Calculated properties

According to r²SCAN, a neutral vacant In site in Cu2InAlO4 [C2/m] (32-atom supercell, -0.5% in-plane biaxial strain, (001)-oriented in the ordered crystal's frame, pure-element reservoirs) (remark: doubtful: it includes the strain energy of another functional's geometry) has an E_f of 4.6 eV.

When bulk GeO2 (hexagonal, quartz type, P3121) is measured, the band gap is 6.6 eV. According to HSE06, the quartz-type GeO2(0001) surface (d_slab = 5.8 Å) has a calculated smallest direct gap of 3.499 eV.